Computed values

P2O5-SiO2 glass with an atomic ratio Si:P of 8:1 (model composition Si<sub>32</sub>P<sub>4</sub>O<sub>74</sub>), reaction P=O + NH3 → P(NH2)-OH of one molecule with one P=O bond, at one 1.46 Å bond picked as typical, with the attacked P bonded to O at 1.46, O at 1.55, O at 1.57 and O at 1.58 Å, and the double bond's O to 1 P, at the transition state by r2SCAN+rVV10 (remark: the glass is a bond-switching model) → atoms-in-molecules (AIM) charge on the P undergoing attack 3.68 e, atoms-in-molecules (AIM) charge of the double bond's oxygen -1.41 e, AIM charge on the nitrogen atom from the reactant molecule -1.43 e, Bader charge on the transferred H atom 0.59 e